{"formula": "defect chalcopyrite manganese gallium selenide", "case": "-3.6% biaxial strain in the (001) plane", "xc": "r2SCAN meta-GGA", "total magnetic moment per atom [μ_B/atom]": 0.71}
{"formula": "SnSi2", "sg": "I41/amd", "case": "-0.75% biaxial strain in the (001) plane", "xc": "GGA-PBEsol", "volume per atom [A^3/atom]": 24.2}